gas-phase abstraction Ni(Me-amd)2 + CH3 → Ni(CH3NC(CH3)NCH2)(Me-amd) + CH4, Me-amd: N,N'-dimethylacetamidinate by ωB97M-V//ωB97X-D3(BJ) (remark: this method missed its lab check on transition metals' reaction enthalpies; spin-contaminated) → molar reaction enthalpy ΔrH at T = 298 K -96.8 kJ mol⁻¹, reaction free energy ΔG at 100 °C and 1 bar -99.1 kJ mol⁻¹, reaction free energy ΔG at 200 °C and 1 bar -99.8 kJ mol⁻¹, reaction free energy ΔG at 300 °C and 1 bar -100.5 kJ mol⁻¹, reaction free energy ΔG at 400 °C and 1 bar -101.1 kJ mol⁻¹
NbC (niobium(IV) carbide) in Fm-3m, #225, Cl at a vacancy trap on the C sublattice, Cl next to 6 Nb and 12 C, including the vacancy's formation, Cl taken from HCl with release of H2, removed C referred to the pure element by r2SCAN+rVV10 on rescaled r2SCAN geometries (remark: not checked against measurements; the defect's cell may have distorted, which slightly raises its energy) → energy of solution ΔE_sol (ZPE not included) 2.72 eV, dissolution energy with r2SCAN zero-point correction 2.73 eV
amorphous ternary oxide containing indium and gallium in a mole ratio of 1 to 2, O atom (bonded to 1 In and 3 Ga; 3.89 Å from the defect) at interstitial H (charge +1; as a hydroxyl; nearest metals Ga at 2.3 Å, Ga at 2.4 Å, In at 2.8 Å, Ga at 3.0 Å and Ga at 3.0 Å) by r²SCAN (remark: such values missed their lab check; a learned potential made the glass) → nuclear quadrupole coupling constant C_Q of ¹⁷O -2.37 MHz, η (EFG) 0.31
amorphous ternary oxide containing indium and gallium in a mole ratio of 2 to 1, O atom (bonded to 2 In and 1 Ga at 1.84 to 2.06 Å), defect-free, quenched sample 6 by HSE06 on r2SCAN geometries (remark: such values missed their lab check; a learned potential made the glass) → nuclear quadrupole coupling constant C_Q of ¹⁷O 5.18 MHz
amorphous 1:3:2 indium-gallium-zinc oxide, Zn atom (neighbours O at 1.97, 1.98 and 1.99 Å; H at 1.68 Å; nearest metal Ga at 2.89 Å; 1.68 Å from the defect) at interstitial H (charge -1; as H on metal; nearest metals Zn at 1.7 Å, Zn at 1.7 Å, Ga at 2.6 Å, Ga at 3.0 Å and Zn at 3.6 Å) by LAK ΔSCF on r2SCAN geometries (remark: not checked against measurements; a learned potential made the glass; usually not the lowest form at this charge; without the cell's charged background, about 0.2 eV higher per unit of positive charge) → XPS chemical shift ΔEb of the Zn 2p level relative to its mean in the defect-free film 0.02 eV
alpha-Ga2O3 in R-3c, Fe on Ga's site, charge +2, 3 unpaired electrons by r²SCAN → Fe displacement from the ideal lattice site 0.13 Å
extra oxygen atom in an interstitial position near the boundary between HfO2/SiO2 and the (001) face of Si0.5Ge0.5 strained to match silicon, 0.1 Å into the amorphous SiO2 from interface 1, the upper (001) face of Si0.5Ge0.5 against SiO2, bonded to 2 Si at charge 0, bonded to 2 Si at charge -2, Fermi level at the VBM of Si0.5Ge0.5, against O2 molecules by r²SCAN (remark: one site in one model; the defect moves or rebonds away from this site; not checked against measurements) → formation energy (q = -2) -1.40 eV
WC in P-6m2, Au migration by the vacancy mechanism, on C's site, paired with a vacancy of C by PBEsol on r2SCAN geometries (remark: not checked against measurements; an upper bound; activation energies built on it missed their lab check) → in-plane migration barrier, (001) plane 3.85 eV, upper-bound activation energy for migration in three dimensions 4.98 eV, highest transition-state energy among the impurity hops, referenced to the ground-state impurity–vacancy complex 1.99 eV